Computed values

DFT (r2SCAN) predicts that tetragonal Co4PSi3Y2 in P4mm (+2% strain along the [110] axis, no transverse cell relaxation) has a net magnetic moment μ of 0.17 μ_B/atom.

DFT (PBEsol) gives monoclinic Ag5Cr in C2/m a net magnetic moment μ of 0.00 μ_B/atom.